| crystal | symmetry | case | method | remark | result |
|---|---|---|---|---|---|
| Cu3Au-type PtCu3 | - | at 3 GPa | DFT (LDA) | doubtful | average electron speed at the Fermi level 5.692 10⁵ m/s |
| Ag1 C1 N1 O1 | P21/m | -1.5% uniaxial strain along [100] | HSE06+D3 | - | theoretical minimum direct band gap 4.665 eV |
| C1 N1 Nb1 Ti1 | P-6m2 | - | optB88-vdW | - | volume 11 A^3/atom |
| RbLiSnCl6 | P312 | +1.6% biaxial strain in the (0001) plane | DFT-HSE06 | - | lowest zone-centre optic mode frequency (negative when imaginary) 43.48 1/cm |
| Ag1 Au5 Pt2 | I4/mmm | -2% uniaxial strain along [110] | DFT-r2SCAN | - | lattice constant a 5.756 Å; lattice constant c 8.131 Å; mass per unit volume 18.29 g cm⁻³; avg. NN distance r_NN 2.855 Å; shortest center-to-vertex distance in the Ag coordination polyhedron 2.855 Å; maximum first-shell Ag–neighbour separation r_max 2.897 Å |
| Mn1 Pb1 Rh1 Ti1 | F-43m | - | DFT-PBEsol | - | lowest zone-centre optic mode frequency (negative when imaginary) 180.4 1/cm |
| Fe9 Ge1 | C2/m | at 10 GPa | DFT-PBEsol | - | average DOS within approximately ±0.2 eV of the Fermi level 0.945 states/eV per atom; spin polarization near the Fermi level 4.64 %; largest local magnetic moment (spin contribution) 2.249 Bohr magnetons |
| AgBC4N4 | P-43m | +1.5% uniaxial strain along [111] | DFT-r2SCAN | - | volume 19 A^3/atom |